DFT results

crystal  symmetry  functional  result
CuSe₈Ti₄  F4̄3m  r²SCAN  copper 3d occupation number per atom 9.7; centroid of the occupied Cu 3d PDOS (EF = 0) -2.51 eV; titanium 3d occupation number per atom 2.7; centroid of the occupied Ti 3d PDOS (EF = 0) -3.09 eV; selenium 4p occupation number per atom 4.6; centroid of the occupied Se 4p PDOS (EF = 0) -3.43 eV
CsBiMgSe3  P21/m  r2SCAN+rVV10  cesium 5p occupation number per atom 6.0; DOS-weighted average of E − E_VBM over occupied Cs 5p states -7.93 eV; bismuth 6s occupation number per atom 2.0; DOS-weighted average of E − E_VBM over occupied Bi 6s states -9.76 eV; bismuth 6p occupation number per atom 2.3; selenium 4p occupation number per atom 5.0
Ba₂Ca₃Sn₄  P2₁/c  r²SCAN  barium 5p occupation number per atom 6.0; centroid of the occupied Ba 5p PDOS (EF = 0) -13.55 eV; tin 5s occupation number per atom 1.7; centroid of the occupied Sn 5s PDOS (EF = 0) -6.65 eV; tin 5p occupation number per atom 3.8; centroid of the occupied Sn 5p PDOS (EF = 0) -1.22 eV
InNbPd₁₄  P4/mmm  r²SCAN  indium 5p occupation number per atom 2.0; centroid of the occupied In 5p PDOS (EF = 0) -3.87 eV
MgO₄RhSc  Imma  r²SCAN  scandium 3d occupation number per atom 1.2; DOS-weighted average of E − E_VBM over occupied Sc 3d states -4.44 eV; rhodium 4d occupation number per atom 7.3; DOS-weighted average of E − E_VBM over occupied Rh 4d states -2.55 eV; oxygen 2p occupation number per atom 5.1; DOS-weighted average of E − E_VBM over occupied O 2p states -4.16 eV
Ba₃O₅Sc₂Se  P4/mmm  r²SCAN  barium 5p occupation number per atom 5.9; DOS-weighted average of E − E_VBM over occupied Ba 5p states -11.74 eV; scandium 3d occupation number per atom 1.3; DOS-weighted average of E − E_VBM over occupied Sc 3d states -3.04 eV; oxygen 2p occupation number per atom 5.1; DOS-weighted average of E − E_VBM over occupied O 2p states -2.55 eV
BiMg₄Ni  Immm  r²SCAN  nickel 3d occupation number per atom 9.1; centroid of the occupied Ni 3d PDOS (EF = 0) -2.00 eV; bismuth 6s occupation number per atom 1.9; centroid of the occupied Bi 6s PDOS (EF = 0) -11.55 eV; bismuth 6p occupation number per atom 4.7; centroid of the occupied Bi 6p PDOS (EF = 0) -3.22 eV
NOP₂Sr₆  C2/m  r2SCAN+rVV10  phosphorus 3p occupation number per atom 4.8; centroid of the occupied P 3p PDOS (EF = 0) -3.42 eV; oxygen 2p occupation number per atom 5.4; centroid of the occupied O 2p PDOS (EF = 0) -5.44 eV; nitrogen 2p occupation number per atom 4.9; centroid of the occupied N 2p PDOS (EF = 0) -3.03 eV
AsCaRh  P6̄2m  r²SCAN  rhodium 4d occupation number per atom 8.5; centroid of the occupied Rh 4d PDOS (EF = 0) -2.18 eV; arsenic 4s occupation number per atom 1.7; centroid of the occupied As 4s PDOS (EF = 0) -11.01 eV; arsenic 4p occupation number per atom 4.2; centroid of the occupied As 4p PDOS (EF = 0) -2.98 eV
CsTlTiCl6  P312  r2SCAN+rVV10  cesium 5p occupation number per atom 6.0; DOS-weighted average of E − E_VBM over occupied Cs 5p states -6.52 eV; thallium 6s occupation number per atom 1.9; DOS-weighted average of E − E_VBM over occupied Tl 6s states -2.75 eV; thallium 6p occupation number per atom 0.7; titanium 3d occupation number per atom 2.4
La₂Ni₁₂P₅  P2₁/m  r²SCAN  lanthanum 5d occupation number per atom 2.4; centroid of the occupied La 5d PDOS (EF = 0) -3.21 eV; lanthanum 4f occupation number per atom 0.2; centroid of the occupied La 4f PDOS (EF = 0) -2.10 eV; nickel 3d occupation number per atom 8.8; centroid of the occupied Ni 3d PDOS (EF = 0) -2.21 eV
Ba₃O₆Pu  P2₁/c  r2SCAN+U  oxygen 2p occupation number per atom 4.9; DOS-weighted average of E − E_VBM over occupied O 2p states -2.28 eV